DFT results

When the gas-phase reaction HfFCl3 → HfFCl2 + Cl is calculated with a collision-limit estimate on CCSD(T)//PBE0-D3(BJ) (remark: not checked against measurements), the log10 of an upper bound on the high-pressure rate constant in s⁻¹ (200 °C) is -38.4, the log10 of an upper bound on the high-pressure rate constant in s⁻¹ (300 °C) is -28.7 and the log10 of an upper bound on the high-pressure rate constant in s⁻¹ (400 °C) is -21.9.

We ran HSE06 on an As dopant on an Al site in AlSb (aluminium antimonide) (F-43m, #216) and found that its zero phonon line (electron capture at charge +1) is 1.11 eV, its relaxation energy (electron capture at charge +1) is 0.13 eV, its mean phonon energy (electron capture at charge +1) is 29 meV, its lower bound on the Huang Rhys factor (electron capture at charge +1) is 4.3, its classical barrier to nonradiative capture (electron capture at charge +1) is 1.90 eV and its emission peak if radiative (electron capture at charge +1) is 0.98 eV.

We ran r2SCAN on an O atom (bonded to 3 In and 1 Ga; 3.00 Å from the defect) at an O vacancy holding one H (charge -1; as H on metal; the missing O was bonded to 3 In and 1 Ga; nearest metals Ga at 1.3 Å, In at 1.7 Å, In at 2.6 Å, In at 2.6 Å and In at 3.7 Å) in amorphous indium-gallium oxide (3:1 In:Ga) (remark: such values missed their lab check; a learned potential made the glass; metals trap two of the electrons, and in HSE06 such forms are almost never as stable as charge +1) and found that its quadrupole coupling C_Q of ¹⁷O is 2.91 MHz and its field-gradient asymmetry η is 0.10.

We ran r2SCAN on an In atom (bonded to 4 O; 3.03 Å from the defect) at an O vacancy holding two H (charge +2; as one H on metal and a hydroxyl; the missing O was bonded to 1 In, 1 Ga and 1 Zn; nearest metals Ga at 1.6 Å, Zn at 2.0 Å, Zn at 3.0 Å, In at 3.0 Å and In at 3.6 Å) in amorphous InGaZnO4 with a low mass density of 5.24 g cm⁻³ (remark: such values missed their lab check, which had only other elements; a learned potential made the glass) and found that its quadrupole coupling C_Q of ¹¹⁵In is 465 MHz and its field-gradient asymmetry η is 0.15.

When the acid dissociation [TaO(OH)3(H2O)2] ⇌ [TaO(OH)4(H2O)]⁻ + H⁺ in water is calculated with ωB97M-V/SMD//B3LYP-D4 with 12 explicit outer waters plus a DLPNO-CCSD(T) correction found without them (remark: the same calculation in ωB97M-V/SMD missed its lab check; the method's mean absolute error on like measurements is 1.9 log units), the pKa at 25 °C is 8.7.

We ran PBE0-D3(BJ)//ωB97X-D3(BJ) on the gas-phase DEA reaction ZnH(CF3) + e⁻ → Zn(CF3) + H⁻ (remark: not checked against measurements) and found that its thermochemical threshold energy at 0 K is 2.60 eV.

When gaseous Ti(OEt) (name: ethoxotitanium) is calculated with r²SCAN-D4//ωB97X-D3(BJ) (remark: the doublet is spin-contaminated, so the true gap may differ much; a ground state's spin is unsure), the electronic energy of the doublet relative to the quartet is 0.19 eV.

We ran rev-vdW-DF2 on Pt in place of one Al atom 5.5 Å below the Al-terminated γ-TiAl(110) surface (indices of the four-atom cell) and found that its height of Pt above the clean surface's top atoms is -5.56 Å, its displacement of Pt from the lattice site is 0.02 Å, its distance from Pt to the nearest Al is 2.73 Å, its distance from Pt to the nearest Ti is 2.83 Å, its Bader charge of Pt is -2.62 e and its largest displacement of a host atom is 0.10 Å.